[HISS] InRe (space group No. 191): lowest optical phonon frequency at Γ (imaginary shown as negative) = 59.07 cm⁻¹
[rVV10] MgPt3S8 (space group R-3m): lowest optical phonon frequency at Γ (imaginary shown as negative) = 71.97 cm⁻¹
[Tersoff (force field)] GeSi7 (space group No. 8), (001) plane strained biaxially by -1.6%: lowest optical phonon frequency at Γ (imaginary shown as negative) = 140.2 cm⁻¹
[MACE-MPA-0 (machine-learned potential)] ErMn2Si2 (space group No. 139): lowest optical phonon frequency at Γ (imaginary shown as negative) = 98.91 cm⁻¹
[PBEsol] ScInAl2N4 (space group P2/m), at 4 GPa: lowest optical phonon frequency at Γ (imaginary shown as negative) = 159.0 cm⁻¹, average κL at 300 K = 16.77 W/mK, mean phonon thermal conductivity κph at 300 K, excluding phonon-isotope scattering = 16.78 W/mK
[PBEsol] VTaMoRu (space group P4mm): lowest optical phonon frequency at Γ (imaginary shown as negative) = 126.6 cm⁻¹, e-ph resistivity at 300 K (I ∥ ab) = 12.59 micro-ohm cm, phonon-limited electrical resistivity ρc at 300 K = 13.59 micro-ohm cm, electron-phonon coupling constant λ = 0.269, electronic MFP λe (T = 300 K) = 14.31 nm
[r2SCAN] Pb2SSe (space group C2/m), -2% biaxial strain in the (001) plane: lowest optical phonon frequency at Γ (imaginary shown as negative) = 10.27 cm⁻¹
[HSE06] HfMgPd2 (space group No. 225): lowest optical phonon frequency at Γ (imaginary shown as negative) = 96.44 cm⁻¹
[EAM (force field)] Al4FeNi3 (space group No. 123): lowest optical phonon frequency at Γ (imaginary shown as negative) = 93.89 cm⁻¹
[HISS] CoLa3Sb (space group No. 221): lowest optical phonon frequency at Γ (imaginary shown as negative) = 66.06 cm⁻¹
[r2SCAN] CaNi2PdZn2 (space group No. 164): lowest optical phonon frequency at Γ (imaginary shown as negative) = 92.89 cm⁻¹
[PET-OMAD-S (machine-learned potential)] Pb5SSe2Te2 (space group No. 160): lowest optical phonon frequency at Γ (imaginary shown as negative) = 29.45 cm⁻¹, average κL at 300 K = 0.975 W/mK, in-plane (⊥ c) lattice thermal conductivity at 300 K = 0.941 W/mK, κph ∥ c at 300 K = 1.043 W/mK, mean phonon thermal conductivity κph at 300 K, excluding phonon-isotope scattering = 0.976 W/mK